Simulation summary

At the r2SCAN ΔSCF on r2SCAN+rVV10 geometries level, a surface Hf atom (bonded to 3 O and 3 F, and to As of the adsorbate; 2.7 Å below the adsorbate-free surface's top heavy atom) beside intact adsorbed AsH3 on amorphous HfO$_{2}$ surface at a coverage of 6.7 F atoms per nm² (θ = 0.84 nm⁻²) (remark: its lab check passed, but had no case like this; one small patch, and a learned potential made the glass; the surface is metastable, as it has a lower form; a bond of the surface opens; less sure for a transition metal in a compound) shows a Hf 4f7/2 CLS relative to the substrate component of 0.61 eV, a Hf 4f7/2 initial-state shift vs. the substrate line of 0.52 eV and a Hf 4f7/2 final-state shift vs. the substrate line of 0.09 eV.